Computed values

HSE06 hybrid DFT gives Ru_Zn in cubic zinc telluride a zero-phonon transition energy for electron capture by the q = 0 defect of 1.30 eV, a reorganization energy for electron capture by the q = 0 defect of 0.20 eV, an average vibrational quantum for electron capture by a centre of charge 0 of 21 meV, a lower limit on the Huang–Rhys factor for electron capture by a center of charge 0 of 9.6, a classical barrier for nonradiative electron capture in the 0 charge state of 1.52 eV and an emission peak energy for radiative electron capture in charge state 0 of 1.10 eV. HSE06 hybrid DFT gives Na on B's site in zinc-blende BP (F-43m) (remark: not converged with the cell's size) a ZPL energy for hole capture by the -1 charge state of 1.34 eV, a structural relaxation energy after a defect of charge -1 captures a hole of 0.21 eV, an average phonon energy for hole capture in charge state -1 of 55 meV, a lower bound on the electron–phonon coupling strength (Huang–Rhys S) for hole capture at defect charge -1 of 3.7, a classical barrier for nonradiative hole capture in charge state -1 of 1.57 eV and a luminescence peak if a centre of charge -1 captures a hole radiatively of 1.14 eV. r²SCAN with HSE06 band edges gives Na_Si in α-quartz silicon dioxide a zero-phonon transition energy for electron capture by the q = 0 defect of 4.75 eV, a reorganization energy for electron capture by the q = 0 defect of 1.50 eV, an average vibrational quantum for electron capture by a centre of charge 0 of 79 meV, a classical barrier for nonradiative electron capture in the 0 charge state of 1.75 eV and a 300 K emission peak width (FWHM) for capture of a CBM electron by the 0 charge state of 0.85 eV. r²SCAN with HSE06 band edges gives Li on C's site in 4H-SiC (P63mc) (on the 2a site with 4 Si neighbours at a mean 1.89 Å) a ZPL energy for hole capture by the +1 charge state of 1.61 eV, a structural relaxation energy after a defect of charge +1 captures a hole of 0.57 eV, an average phonon energy for hole capture in charge state +1 of 59 meV, a lower bound on the electron–phonon coupling strength (Huang–Rhys S) for hole capture at defect charge +1 of 9.7, a classical barrier for nonradiative hole capture in charge state +1 of 0.48 eV and a FWHM at 300 K of the luminescence from hole capture by a centre of charge +1 of 0.48 eV. DD-RSH-CAM gives Cl_O in cubic dysprosia (remark: a lower state may be missing; this method missed its lab check on levels) a ZPL energy for hole capture by the 0 charge state of 5.70 eV, a structural relaxation energy after a defect of charge 0 captures a hole of 1.13 eV, an average phonon energy for hole capture in charge state 0 of 50 meV, a lower bound on the electron–phonon coupling strength (Huang–Rhys S) for hole capture at defect charge 0 of 22.8, a classical barrier for nonradiative hole capture in charge state 0 of 4.59 eV and a luminescence peak if a centre of charge 0 captures a hole radiatively of 4.56 eV. r²SCAN with HSE06 band edges predicts that Ag on Pb's site in PbZrO3 (Pbam) (on the 4h site with 8 O neighbours at a mean 2.73 Å) (remark: this method missed its lab check on levels) has a zero-phonon transition energy for electron capture by the q = +1 defect of 3.08 eV, a reorganization energy for electron capture by the q = +1 defect of 1.30 eV, an average vibrational quantum for electron capture by a centre of charge +1 of 58 meV, a classical barrier for nonradiative electron capture in the +1 charge state of 0.61 eV and a 300 K emission peak width (FWHM) for capture of a CBM electron by the +1 charge state of 0.72 eV. r²SCAN with HSE06 band edges predicts that Pᵢ in silicon-I (remark: a lower state may be missing; a charge may not be stable) has a ZPL energy for hole capture by the 0 charge state of 0.70 eV, a structural relaxation energy after a defect of charge 0 captures a hole of 0.59 eV, an average phonon energy for hole capture in charge state 0 of 16 meV, a lower bound on the electron–phonon coupling strength (Huang–Rhys S) for hole capture at defect charge 0 of 36.3 and a classical barrier for nonradiative hole capture in charge state 0 of 0.00 eV. r²SCAN with HSE06 band edges predicts that Rh_Hf in monoclinic hafnia (P2₁/c) has a zero-phonon transition energy for electron capture by the q = 0 defect of 3.74 eV, a reorganization energy for electron capture by the q = 0 defect of 0.80 eV, an average vibrational quantum for electron capture by a centre of charge 0 of 65 meV, a lower limit on the Huang–Rhys factor for electron capture by a center of charge 0 of 12.3, a classical barrier for nonradiative electron capture in the 0 charge state of 2.68 eV and a 300 K emission peak width (FWHM) for capture of a CBM electron by the 0 charge state of 0.58 eV.